Calculated properties

[r²SCAN+rVV10 with HSE06 band edges] IrO2(100)/rhombohedral Ga2O3(10-11) (remark: this method failed a lab check: a barrier's change between two metals on one substrate): n-type Schottky barrier = 1.88 eV, p-type Schottky barrier = 2.76 eV
[r²SCAN+rVV10 with HSE06 band edges] Pd(110)/NdAlO3(10-14) (remark: this method failed a lab check: a barrier's change between two metals on one substrate; 4f levels left out): n-type Schottky barrier = 2.37 eV, p-type Schottky barrier = 3.31 eV
[r²SCAN+rVV10 with HSE06 band edges] hexagonal C(0001)/Ca2GeO4(100) (remark: this method failed a lab check: a barrier's change between two metals on one substrate): n-type Schottky barrier = 4.01 eV, p-type Schottky barrier = 1.45 eV
[r²SCAN+rVV10 with HSE06 band edges] Ta(110)/hexagonal CuI(10-10) (remark: this method failed a lab check: a barrier's change between two metals on one substrate): n-type Schottky barrier = 2.07 eV, p-type Schottky barrier = 0.521 eV
[r²SCAN+rVV10 with HSE06 band edges] single-layer GaS/Re(0001) (remark: this method failed a lab check: a barrier's change between two contacts, against spectra): n-type Schottky barrier = 0.755 eV, p-type Schottky barrier = 2.52 eV
[r²SCAN+rVV10 with HSE06 band edges] LaCu2(10-11)/InPO4(011) (remark: this method failed a lab check: a barrier's change between two metals on one substrate): n-type Schottky barrier = 1.02 eV, p-type Schottky barrier = 3.51 eV
[r²SCAN with HSE06 band edges] Ag on Ga2AsP(001) (remark: this method failed a lab check: a barrier's change between two contacts on one III–V crystal; this method failed a lab check: a barrier's change between two nitrides or other such compounds on Si or Ge): n-type Schottky barrier = 1.18 eV, p-type Schottky barrier = 0.624 eV
[r²SCAN+rVV10 with HSE06 band edges] R-3m Sb(0001) on P21/m In6S7(100) (remark: this method failed a lab check: a barrier's change between two metals on one substrate): n-type Schottky barrier = 0.258 eV, p-type Schottky barrier = 0.447 eV
[r²SCAN with HSE06 band edges] InAs(110) covered by In (remark: this method failed a lab check: a barrier's change between two contacts on one III–V crystal; this method failed a lab check: a barrier's change between two nitrides or other such compounds on Si or Ge): n-type Schottky barrier = -0.298 eV, p-type Schottky barrier = 0.547 eV
[r²SCAN+rVV10 with HSE06 band edges] Re(0001)/ZnGeO3(0001) (remark: this method failed a lab check: a barrier's change between two metals on one substrate): n-type Schottky barrier = 0.190 eV, p-type Schottky barrier = 4.27 eV
[r²SCAN with hybrid band edges] amorphous Al0.6P0.4O1.9 on GaN (remark: a learned potential made the glass; this method failed a lab check: barrier for electrons): band offset CBM(Al0.6P0.4O1.9) − CBM(GaN) = 3.83 eV
[r²SCAN with HSE06 band edges] ZnTe(110) covered by Ni2Si (remark: this method failed a lab check: a barrier's change between two contacts on one III–V crystal; this method failed a lab check: a barrier's change between two nitrides or other such compounds on Si or Ge): n-type Schottky barrier = 1.05 eV, p-type Schottky barrier = 0.906 eV
[r²SCAN with HSE06 band edges] Si(111) covered by Ca: n-type Schottky barrier = 0.485 eV, p-type Schottky barrier = 0.634 eV [experimental value: Ca on Si: Schottky barrier for electrons 0.4 eV (n-type Si, polycrystalline metal, I-V)]
[r²SCAN+rVV10 with HSE06 band edges] Pm-3m LaSn3(100) on P42/ncm AuBr(001) (remark: this method failed a lab check: a barrier's change between two metals on one substrate): n-type Schottky barrier = 2.13 eV, p-type Schottky barrier = 0.372 eV
[r²SCAN+rVV10 with HSE06 band edges] Zr(0001)/tetragonal GeO2(110) (remark: this method failed a lab check: a barrier's change between two metals on one substrate): n-type Schottky barrier = -0.0630 eV, p-type Schottky barrier = 3.81 eV
[r²SCAN+rVV10 with HSE06 band edges] Y4C5(010)/InP(110) (remark: this method failed a lab check: a barrier's change between two metals on one substrate): n-type Schottky barrier = 0.306 eV, p-type Schottky barrier = 1.08 eV